{"formula": "ordered BaSb1.5As0.5P", "sg": "P1, triclinic", "xc": "HSE06", "formation energy per atom [eV/atom]": -0.63}
{"formula": "ZnO", "sg": "Pbca, orthorhombic", "case": "(001) slab, 8.4 Å film", "xc": "r2SCAN+D4", "theoretical minimum direct band gap [eV]": 1.602, "observed": "bulk ZnO (adamantine, P63mc): band gap = 3.3 eV (300 K)"}
{"formula": "Bi2CuK4Cs", "sg": "R-3m, rhombohedral", "xc": "r2SCAN", "atomic volume [A^3/atom]": 39.2}
{"formula": "Ga2InAu4", "sg": "R-3m, rhombohedral", "case": "(10-11) slab, 10.9 Å film", "xc": "r2SCAN", "theoretical energy gap [eV]": 0.00}
{"formula": "AuScY2", "sg": "Imm2, orthorhombic", "xc": "r2SCAN", "formation energy per atom [eV/atom]": -0.48}
{"formula": "chalcopyrite GaCuTe2", "case": "(110) slab, 4.2 Å film", "xc": "r2SCAN", "ionization potential (IP) [eV]": 5.12}
{"formula": "MgCd2STe2", "sg": "Imm2", "case": "(010) surface, 19.9 Å film", "xc": "r2SCAN+D4+SOC", "remark": "doubtful: it includes the strain energy of another functional's geometry", "specific surface energy [J m-2]": 0.35}
{"formula": "Cs2Ga2AsPO", "sg": "Cm", "xc": "PBEsol", "electron effective mass m* [mₑ]": 0.29}
{"formula": "Ti5In2Bi", "sg": "Fmmm", "xc": "HSE12", "theoretical energy gap [eV]": 0.00}
{"formula": "Bi3Ni4Hf4Sb", "sg": "Fmm2, orthorhombic", "xc": "N12", "remark": "doubtful: it includes the strain energy of another functional's geometry", "ΔH_mix relative to HfNiBi (Pmma) and HfNiSb (Pmma) [meV per atom]": -0.845}
{"formula": "USi2", "sg": "I4_1/amd, tetragonal", "case": "(100) slab, 3.8 Å film", "xc": "r2SCAN", "theoretical energy gap [eV]": 0.00}
{"formula": "Ti3WAl2C2", "sg": "P3m1", "xc": "MACE-MPA-0 (machine-learned potential)", "remark": "without LO-TO splitting", "ω_max(Γ) [cm⁻¹]": 597}
{"formula": "ZrTiAg", "sg": "I4mm", "case": "(100) surface, 9.3 Å film", "xc": "v2-sregTM", "theoretical energy gap [eV]": 0.00}
{"formula": "Au5La", "sg": "P6/mmm, hexagonal", "case": "point defect Zn_Au (6-fold site), 6.67% Zn", "xc": "PBEsol", "N(E) within ~0.4 eV of EF [states/eV per atom]": 0.574}
{"formula": "BaSi", "sg": "Pnma, orthorhombic", "case": "(010) slab, 8.1 Å film", "xc": "MVS", "vacuum work function [eV]": 2.60}
{"formula": "RhCoF6", "sg": "R-3, rhombohedral", "case": "(11-20) slab, 7.4 Å film", "xc": "HSE06", "maximum spin magnetic moment on a single atom [Bohr magnetons]": 3.269}